Formula  System  Functional  Remark  Result
amorphous In-Ga oxide (In:Ga = 1:1)  O atom (neighbours Ga at 2.10 Å (which has 4 O), In at 2.13 Å (6 O), In at 2.28 Å (5 O), In at 2.29 Å (7 O); 3.08 Å from the defect) at an O vacancy (charge +1; the missing O was bonded to 1 In and 2 Ga; nearest metals Ga at 1.7 Å, Ga at 1.7 Å, In at 2.6 Å, In at 3.6 Å and In at 3.9 Å)  HSE06 on r2SCAN geometries  a learned potential made the glass; this form is never the stable one in HSE06  spin-up minus spin-down s-electron count in the atomic PAW sphere 0.005 electrons; p-projected spin density integrated over the atomic PAW sphere 0.052 electrons
amorphous In-Ga-Zn oxide (In:Ga:Zn = 5:1:6)  H atom (neighbours Zn at 1.75 Å (which has 3 O), Zn at 1.87 Å (4 O), In at 2.24 Å (3 O); nearest O at 2.48 and 2.60 Å) at an O vacancy holding one H (charge 0; as H on metal; the missing O was bonded to 2 In and 2 Zn; nearest metals Zn at 1.9 Å, Zn at 2.1 Å, In at 2.1 Å, In at 2.3 Å and In at 3.7 Å)  LAK on r2SCAN geometries  a learned potential made the glass; this form is never the stable one in HSE06  spin-up minus spin-down s-electron count in the atomic PAW sphere 0.076 electrons
amorphous phase of In-Ga-Zn-O with 10:1:1 cation stoichiometry  In atom (neighbours O at 2.09, 2.11 and 2.27 Å; nearest metal In at 3.20 Å; 2.19 Å from the defect) with the most spin in its sphere at an O vacancy (charge +1; the missing O was bonded to 3 In and 1 Zn; nearest metals In at 2.2 Å, In at 2.2 Å, Zn at 2.7 Å, In at 2.8 Å and Zn at 3.7 Å)  r²SCAN  a learned potential made the glass; this form is never the stable one in HSE06  spin-up minus spin-down s-electron count in the atomic PAW sphere 0.145 electrons; p-projected spin density integrated over the atomic PAW sphere 0.088 electrons; d contribution to the atomic spin moment inside the PAW sphere -0.001 electrons
amorphous phase of In-Ga-Zn-O with 2:1:2 cation stoichiometry  Zn atom (neighbours O at 1.83, 1.85 and 1.97 Å; nearest metal Zn at 2.66 Å; 2.31 Å from the defect) at an O vacancy (charge +1; the missing O was bonded to 1 In and 3 Zn; nearest metals In at 2.2 Å, Zn at 2.2 Å, Zn at 2.3 Å, Zn at 2.5 Å and Zn at 3.7 Å)  r²SCAN  a learned potential made the glass; it may ionize in a larger cell; this form is never the stable one in HSE06  spin-up minus spin-down s-electron count in the atomic PAW sphere 0.001 electrons; p-projected spin density integrated over the atomic PAW sphere 0.002 electrons; d contribution to the atomic spin moment inside the PAW sphere 0.006 electrons
amorphous phase of In-Ga-Zn-O with 1:3:2 cation stoichiometry  Zn atom (neighbours O at 1.86 and 1.89 Å; nearest metal Ga at 2.79 Å; 1.39 Å from the defect) at an O vacancy holding one H (charge 0; as H on metal; the missing O was bonded to 2 Ga and 1 Zn; nearest metals Zn at 1.4 Å, Ga at 1.9 Å, Ga at 2.3 Å, Zn at 3.1 Å and Zn at 3.7 Å)  LAK on r2SCAN geometries  a learned potential made the glass; this form is never the stable one in HSE06  spin-up minus spin-down s-electron count in the atomic PAW sphere 0.041 electrons; p-projected spin density integrated over the atomic PAW sphere 0.057 electrons; d contribution to the atomic spin moment inside the PAW sphere 0.019 electrons
amorphous Ga-Zn mixed oxide with a molar Ga-to-Zn ratio of 2:1  Ga atom (neighbours O at 1.82, 1.82, 1.89 and 2.02 Å; nearest metal Zn at 2.84 Å; 4.64 Å from the defect) at an O vacancy holding one H (charge 0; as H on metal; the missing O was bonded to 2 Ga and 1 Zn; nearest metals Ga at 1.8 Å, Ga at 2.1 Å, Zn at 2.4 Å, Ga at 3.6 Å and Ga at 3.6 Å)  LAK on r2SCAN geometries  a learned potential made the glass; it may ionize in a larger cell; this form is never the stable one in HSE06  spin-up minus spin-down s-electron count in the atomic PAW sphere 0.010 electrons; p-projected spin density integrated over the atomic PAW sphere 0.005 electrons; d contribution to the atomic spin moment inside the PAW sphere 0.000 electrons
amorphous In-Ga mixed oxide with a molar In-to-Ga ratio of 1:2  In atom (neighbours O at 2.09, 2.09 and 2.28 Å; nearest metal Ga at 3.04 Å; 2.22 Å from the defect) with the most spin in its sphere at an O vacancy holding one H (charge 0; as H on metal; the missing O was bonded to 2 In and 1 Ga; nearest metals Ga at 1.8 Å, In at 2.2 Å, In at 2.3 Å, Ga at 3.0 Å and Ga at 3.4 Å)  LAK on r2SCAN geometries  a learned potential made the glass; this form is never the stable one in HSE06  spin-up minus spin-down s-electron count in the atomic PAW sphere 0.247 electrons; p-projected spin density integrated over the atomic PAW sphere 0.101 electrons; d contribution to the atomic spin moment inside the PAW sphere -0.007 electrons
amorphous phase of In-Ga-Zn-O with 1:3:6 cation stoichiometry  Zn atom (neighbours O at 1.87, 1.88 and 1.94 Å; H at 1.66 Å; nearest metal Zn at 3.06 Å; 1.66 Å from the defect) at interstitial H (charge 0; as H on metal; nearest metals Zn at 1.7 Å, Zn at 1.7 Å, Zn at 2.8 Å, Zn at 3.0 Å and Zn at 3.1 Å)  r²SCAN  a learned potential made the glass; the structure isn't a minimum in HSE06; this form is never the stable one in HSE06  spin-up minus spin-down s-electron count in the atomic PAW sphere -0.008 electrons; p-projected spin density integrated over the atomic PAW sphere 0.016 electrons; d contribution to the atomic spin moment inside the PAW sphere 0.056 electrons
amorphous InGaZnO4 with a low mass density of 5.24 g cm⁻³  Zn atom (neighbours O at 1.86, 1.94, 2.14 and 2.17 Å; H at 1.76 Å; nearest metal Zn at 2.87 Å; 1.76 Å from the defect) at interstitial H (charge 0; as H on metal; nearest metals Zn at 1.8 Å, Ga at 3.1 Å, Zn at 3.2 Å, In at 3.2 Å and In at 3.3 Å)  LAK on r2SCAN geometries  a learned potential made the glass; this form is never the stable one in HSE06  spin-up minus spin-down s-electron count in the atomic PAW sphere -0.021 electrons; p-projected spin density integrated over the atomic PAW sphere 0.008 electrons; d contribution to the atomic spin moment inside the PAW sphere 0.088 electrons
amorphous phase of In-Ga-Zn-O with 2:1:1 cation stoichiometry  Zn atom (neighbours O at 1.91, 1.97, 1.97 and 2.06 Å; H at 1.80 Å; nearest metal Ga at 2.93 Å; 1.8 Å from the defect) at interstitial H (charge 0; as H on metal; nearest metals Zn at 1.8 Å, Zn at 1.9 Å, In at 2.0 Å, Zn at 2.4 Å and Ga at 3.2 Å)  HSE06 on r2SCAN geometries  a learned potential made the glass; this form is never the stable one in HSE06  spin-up minus spin-down s-electron count in the atomic PAW sphere -0.007 electrons; p-projected spin density integrated over the atomic PAW sphere -0.007 electrons; d contribution to the atomic spin moment inside the PAW sphere 0.056 electrons
a-Ga2O3  Ga atom (neighbours O at 1.82, 1.89 and 1.92 Å; nearest metal Ga at 3.10 Å; 1.92 Å from the defect) with the most spin in its sphere at an O vacancy (charge +1; the missing O was bonded to 3 Ga; nearest metals Ga at 1.9 Å, Ga at 2.0 Å, Ga at 2.2 Å, Ga at 3.1 Å and Ga at 3.3 Å)  HSE06 on r2SCAN geometries  a learned potential made the glass; this form is never the stable one in HSE06  spin-up minus spin-down s-electron count in the atomic PAW sphere 0.141 electrons; p-projected spin density integrated over the atomic PAW sphere 0.114 electrons; d contribution to the atomic spin moment inside the PAW sphere 0.008 electrons
amorphous In-Zn mixed oxide with a molar In-to-Zn ratio of 2:1  H atom (neighbours In at 1.87 Å (which has 5 O), In at 2.11 Å (5 O); nearest O at 2.40 and 2.50 Å) at an O vacancy holding one H (charge 0; as H on metal; the missing O was bonded to 4 In; nearest metals In at 2.0 Å, In at 2.2 Å, In at 2.2 Å, In at 2.7 Å and Zn at 3.6 Å)  r²SCAN  a learned potential made the glass; it may ionize in a larger cell; this form is never the stable one in HSE06  spin-up minus spin-down s-electron count in the atomic PAW sphere 0.008 electrons
amorphous phase of In-Ga-Zn-O with 2:1:3 cation stoichiometry  In atom (neighbours O at 2.06, 2.09, 2.11, 2.13 and 2.17 Å; nearest metal Ga at 2.86 Å; 4.71 Å from the defect) at an O vacancy holding one H (charge 0; as H on metal; the missing O was bonded to 1 In and 3 Zn; nearest metals Zn at 1.9 Å, Zn at 2.2 Å, In at 2.2 Å, Zn at 2.4 Å and Zn at 3.2 Å)  LAK on r2SCAN geometries  a learned potential made the glass; it may ionize in a larger cell; this form is never the stable one in HSE06  spin-up minus spin-down s-electron count in the atomic PAW sphere 0.004 electrons; p-projected spin density integrated over the atomic PAW sphere 0.003 electrons; d contribution to the atomic spin moment inside the PAW sphere 0.001 electrons
amorphous In-Zn mixed oxide with a molar In-to-Zn ratio of 5:1  In atom (neighbours O at 2.14, 2.19, 2.19, 2.19, 2.25 and 2.27 Å; nearest metal In at 3.21 Å; 4.84 Å from the defect) at an O vacancy (charge +1; the missing O was bonded to 4 In; nearest metals In at 1.9 Å, In at 2.1 Å, In at 2.4 Å, In at 2.9 Å and In at 3.7 Å)  r²SCAN  a learned potential made the glass; it may ionize in a larger cell; this form is never the stable one in HSE06  spin-up minus spin-down s-electron count in the atomic PAW sphere 0.003 electrons; p-projected spin density integrated over the atomic PAW sphere 0.001 electrons; d contribution to the atomic spin moment inside the PAW sphere 0.000 electrons
amorphous phase of In-Ga-Zn-O with 1:1:2 cation stoichiometry  O atom (neighbours Ga at 1.91 Å (which has 4 O), Zn at 2.00 Å (4 O), In at 2.20 Å (6 O), In at 2.30 Å (4 O); 3.32 Å from the defect) at an O vacancy holding one H (charge 0; as H on metal; the missing O was bonded to 2 In and 2 Zn; nearest metals In at 1.9 Å, Zn at 2.0 Å, Zn at 2.2 Å, In at 2.7 Å and Zn at 3.5 Å)  HSE06 on r2SCAN geometries  a learned potential made the glass; this form is never the stable one in HSE06  spin-up minus spin-down s-electron count in the atomic PAW sphere 0.006 electrons; p-projected spin density integrated over the atomic PAW sphere 0.037 electrons
amorphous In-Ga-Zn oxide (In:Ga:Zn = 2:3:1)  In atom (neighbours O at 2.08, 2.09, 2.12, 2.14 and 2.24 Å; nearest metal Zn at 3.12 Å; 4.13 Å from the defect) at an O vacancy (charge +1; the missing O was bonded to 1 In and 2 Ga; nearest metals Ga at 1.8 Å, In at 1.9 Å, Ga at 2.8 Å, Ga at 3.2 Å and Ga at 3.6 Å)  r²SCAN  a learned potential made the glass; this form is never the stable one in HSE06  spin-up minus spin-down s-electron count in the atomic PAW sphere -0.001 electrons; p-projected spin density integrated over the atomic PAW sphere -0.001 electrons; d contribution to the atomic spin moment inside the PAW sphere 0.001 electrons